hexagonal BaLiP (space group P$\bar{6}$m2); r2SCAN+D4; calculated widest gap near the Fermi level 1.059 eV; calculated gap between filled and empty levels 1.059 eV
BiNbO4 (space group I41/a); r2SCAN+D3(BJ); calculated widest gap near the Fermi level 3.190 eV; calculated gap between filled and empty levels 3.190 eV; vs experimental value: BiNbO4 (phase not stated): band gap = 2.6 eV
Sb$_2$Te$_3$ (antimony tritelluride), chlorine at the tellurium position (3-fold site) in a sheet, 1 in 36; DFT (LDA); calculated widest gap near the Fermi level 0.596 eV; calculated gap between filled and empty levels 0.000 eV
monoclinic BrHPbSe (space group C2/m); optB88-vdW; calculated widest gap near the Fermi level 1.625 eV; calculated gap between filled and empty levels 1.625 eV
cubic Sr$_2$AlNbO$_6$ (strontium aluminum niobate) (space group Fm$\bar{3}$m), rhenium at the niobium position, 1 in 4; DFT-PBEsol; calculated widest gap near the Fermi level 1.881 eV; calculated gap between filled and empty levels 0.000 eV
monoclinic CdS$_3$Zn$_2$ (space group Cm), neutral sulfur-site vacancy (site 6 of 6), 36-atom cell; DFT-HSE06; calculated widest gap near the Fermi level 2.845 eV; calculated gap between filled and empty levels 2.845 eV
Al4NP2As (space group Pmm2), neutral N vacancy, 32-atom cell; DFT-HSE06 (remark: doubtful: the moment doesn't fit the electron count, so bands are partly filled on this k-mesh); calculated widest gap near the Fermi level 1.049 eV; calculated gap between filled and empty levels 0.000 eV; net spin moment of the cell 0.500 μB; largest spin moment on one atom 0.058 μB
monoclinic CaO$_5$V$_2$ (space group P2$_1$/m), silver at the vanadium position, 1 in 8; DFT-r2SCAN; calculated widest gap near the Fermi level 0.611 eV; calculated gap between filled and empty levels 0.611 eV